According to r2SCAN, Ba4HfSn3O12 (R-3m) has a V/N of 15.2 Å³/atom.

According to PBEsol, Mg5Pt6Al (Immm) has a V/N of 15.1 Å³/atom.

According to r2SCAN, Zr2VCoCu2 (C2/m) has a V/N of 14.9 Å³/atom.

At the SevenNet-0 (machine-learned potential) level, Ba4Bi2O (I4mm) shows a V/N of 38.9 Å³/atom.

According to PBEsol, SrMgAg2In2 (P-3m1) has a V/N of 24.1 Å³/atom.

At the PET-OMat-S (machine-learned potential) level, In2AlP2As (P1) shows a V/N of 25.3 Å³/atom.

At the PET-OMAD-S (machine-learned potential) level, Ta2Re2W3 (Cm) shows a V/N of 15.8 Å³/atom.

At the r²SCANh level, Ca3Mg6Sb2PAs3 (P31m) shows a V/N of 24.6 Å³/atom.

According to PET-OMat-S (machine-learned potential), Fe4Te3SeS4 (Cm) has a V/N of 17.4 Å³/atom.

At the SevenNet-0 (machine-learned potential) level, Si6CSn4Ge (P1) shows a V/N of 22.6 Å³/atom.

At the r²SCAN-L level, K3InBr4 (I4/mmm) shows a V/N of 35.6 Å³/atom.

According to PET-OMat-S (machine-learned potential), Zr6IrBiSb (P-6) has a V/N of 22.4 Å³/atom.

At the MACE-MPA-0 (machine-learned potential) level, PtCoNiCu3 (Cm) shows a V/N of 12.4 Å³/atom.

At the PBEsol level, CaTi2In4 (I4/mmm) shows a V/N of 21.5 Å³/atom.

At the r²SCAN+rVV10 level, Hf2ZrNi4Si4 (Immm) shows a V/N of 13.8 Å³/atom.

At the r2SCAN level, Ti2Co3NiAl10 (Amm2) shows a V/N of 13.5 Å³/atom.

At the PBEsol level, Al8C2S7O (Cm) shows a V/N of 18.3 Å³/atom.

According to MACE-MPA-0 (machine-learned potential), beta′-TiCu4 has a V/N of 12.8 Å³/atom.

According to PBEsol, Ca2HgSn (Fm-3m) has a V/N of 26.9 Å³/atom.

At the HSE06 level, YBiO3 (R-3) shows a V/N of 15.5 Å³/atom.

According to r2SCAN, Pt5Cu4 (I4/mmm) has a V/N of 13.8 Å³/atom.

According to HSE06, Y4SeS3Te2 (C2) has a V/N of 30.7 Å³/atom.

At the HSE06 level, Cd2SnGeP2As2 (C2) shows a V/N of 25.4 Å³/atom.

According to PBEsol, In7Ag (P-6m2) has a V/N of 24.4 Å³/atom.

According to PET-OMat-S (machine-learned potential), CaPdAuAg (I-4m2) has a V/N of 19.2 Å³/atom.

At the PET-OMat-S (machine-learned potential) level, TaRh2Ga (P4/mmm) shows a V/N of 14.9 Å³/atom.

At the PBEsol level, Au4AgIn (P2/m) shows a V/N of 17.5 Å³/atom.

According to SevenNet-0 (machine-learned potential), LiCu2TaSe2S2 (P2) has a V/N of 24.5 Å³/atom.

According to r²SCAN+rVV10, MnSeTe (P3m1) has a V/N of 23.5 Å³/atom.

According to PBEsol, Zr2Rh2Au (P4/mbm) has a V/N of 17.5 Å³/atom.

According to SevenNet-0 (machine-learned potential), SnSi3O8 (P3) has a V/N of 18.0 Å³/atom.

At the AM05 level, La2Sc2BiSb (I4mm) shows a V/N of 28.7 Å³/atom.